Simulation summary

We ran DFT-r2SCAN on rhombohedral CuPbF₆(112̄0) surface [R3̄] (10.8 Å film) and found that its specific surface energy is 0.56 J m⁻².
We ran HSEsol on monoclinic Sc₉Ni₃PtAu₅ [Cm] (close pair) (remark: doubtful: it includes the strain energy of another functional's geometry) and found that its pair interaction energy E_int (negative values indicate attraction) is 0.005 eV.